DFT (PBE) predicts that PtPd3Si4 (Cmc21) has an electronic density of states near the Fermi level (within about 0.4 eV) of 0.271 states/eV per atom.

SCAN predicts that an Al_Ag^{0} center in AgAl3 (Cmmm) (32-atom cell) has an electronic density of states near the Fermi level (within about 0.4 eV) of 0.349 states/eV per atom.

DFT (r2SCAN) predicts that HfReSi (P-62m) has an electronic density of states near the Fermi level (within about 0.4 eV) of 0.263 states/eV per atom.

SCAN gives YAu4Ag (F-43m) an electronic density of states near the Fermi level (within about 0.4 eV) of 0.462 states/eV per atom.

WC predicts that MgLaTl (P-62m) has an electronic density of states near the Fermi level (within about 0.4 eV) of 0.512 states/eV per atom.

r2SCAN+rVV10 predicts that a Pd_Au^{0} center in PdAu (R-3m) (32-atom cell) (remark: doubtful) has an electronic density of states near the Fermi level (within about 0.4 eV) of 0.653 states/eV per atom.

optB88-vdW gives Pt substituting for Pd (next to 3 Li, 1 Na and 8 Pd) in NaLiPd6 (C2/m) (under +2% of biaxial strain in the (001) plane ({101} on the underlying tetragonal axes), 4.17% Pt) an electronic density of states near the Fermi level (within about 0.4 eV) of 0.960 states/eV per atom.

DFT (r2SCAN) predicts that a W_Ti center in ZrTiC2 (R-3m) (14.3% W) has an electronic density of states near the Fermi level (within about 0.4 eV) of 0.184 states/eV per atom.

DFT (LDA) predicts that a Sn_Si center in Si4GeC3 (P-43m) (1 in 16) (remark: doubtful) has an electronic density of states near the Fermi level (within about 0.4 eV) of 0.101 states/eV per atom.

DFT (PBEsol) predicts that S substituting for Ge in Si2GeSn (P3m1) (1 in 9) has an electronic density of states near the Fermi level (within about 0.4 eV) of 0.172 states/eV per atom.

rSCAN predicts that half-Heusler MgCuBi has an electronic density of states near the Fermi level (within about 0.4 eV) of 0.150 states/eV per atom.

WC predicts that Cu2STe (P4mm) has an electronic density of states near the Fermi level (within about 0.4 eV) of 0.552 states/eV per atom.

BLYP predicts that TaNb4VN6 (P-6) has an electronic density of states near the Fermi level (within about 0.4 eV) of 0.252 states/eV per atom and a mixing enthalpy with respect to P-6 Ta5VN6 and P-6 Nb5VN6 of 1.779 meV per atom.

DFT (PBE) gives NaAu3 (Fm-3m) (remark: doubtful) an electronic density of states near the Fermi level (within about 0.4 eV) of 0.257 states/eV per atom.

LAK predicts that LaB2C2 (P4/mbm) has an electronic density of states near the Fermi level (within about 0.4 eV) of 0.183 states/eV per atom.

DFT (LDA) gives CsCl-type YCu an electronic density of states near the Fermi level (within about 0.4 eV) of 0.738 states/eV per atom.

rev-vdW-DF2 gives Sb substituting for Sn in alpha-SnO (P4/nmm) (6.25% Sb) an electronic density of states near the Fermi level (within about 0.4 eV) of 0.066 states/eV per atom.

MS2 predicts that palladium silicide (I4/mmm) (under +1.5% of biaxial strain in the (001) plane) has an electronic density of states near the Fermi level (within about 0.4 eV) of 0.407 states/eV per atom.

DFT (PBE) gives an O_C center in hafnium carbide (I4/mmm) (under +1% of biaxial strain in the (001) plane, 1 in 16) an electronic density of states near the Fermi level (within about 0.4 eV) of 0.157 states/eV per atom.

LAK gives SrInCdSb2 (P3m1) an electronic density of states near the Fermi level (within about 0.4 eV) of 0.265 states/eV per atom.

r2SCAN+SOC predicts that a W_Nb center in NbMoN2 (Pmm2) (1 in 8) has an electronic density of states near the Fermi level (within about 0.4 eV) of 0.404 states/eV per atom.

DFT (PBE) gives CaZn2Sb2 (P-3m1) an electronic density of states near the Fermi level (within about 0.4 eV) of 0.064 states/eV per atom.

DFT (PBEsol) predicts that a Ga_Ge center in A15 niobium-germanium (Pm-3n) (12.5% Ga) has an electronic density of states near the Fermi level (within about 0.4 eV) of 1.101 states/eV per atom.

optB88-vdW gives NbW3S4Te4 (Pm) (remark: doubtful) an electronic density of states near the Fermi level (within about 0.4 eV) of 0.298 states/eV per atom.

DFT (r2SCAN) gives Sr3Zn4Sb4 (C2/m) an electronic density of states near the Fermi level (within about 0.4 eV) of 0.323 states/eV per atom.

DFT (PBEsol) predicts that a Pt_Co center in Heusler MnCo2Si (Fm-3m) (1 in 16) has an electronic density of states near the Fermi level (within about 0.4 eV) of 0.390 states/eV per atom, an electron spin polarization in an energy window around E_F of 46.23 %, a net spin magnetic moment per cell of 41 μB and a maximum atom-resolved spin moment of 3.044 μB.

DFT (r2SCAN) predicts that a C_N center in ZrNbN2 (P-6m2) (1 in 18) has an electronic density of states near the Fermi level (within about 0.4 eV) of 0.381 states/eV per atom.

DFT (PBE) predicts that CoRu3 (Pm-3m) has an electronic density of states near the Fermi level (within about 0.4 eV) of 1.186 states/eV per atom, an unscreened plasma energy averaged over polarisation directions of 8.201 eV, a directionally averaged resistivity–mean free path product of 4.702 10⁻¹⁶ Ω m² and a ΔH_mix from the Fm-3m end members Co and Ru of 61.02 meV per atom.

vdW-DF-cx gives a Ti_Ta center in TaIrO4 (Pmn21) (1 in 4) an electronic density of states near the Fermi level (within about 0.4 eV) of 0.353 states/eV per atom.

DFT (PBEsol) gives a V_C^{0} center (next to 1 B) in Nb6BC3 (C2) (30-atom cell) an electronic density of states near the Fermi level (within about 0.4 eV) of 0.401 states/eV per atom.

DFT (PBE) gives vacancy-ordered double perovskite cesium hexachlorotungstate(IV) (remark: doubtful) an electronic density of states near the Fermi level (within about 0.4 eV) of 0.794 states/eV per atom.

DFT (r2SCAN) gives ThCoSn (P-62m) an electronic density of states near the Fermi level (within about 0.4 eV) of 0.464 states/eV per atom.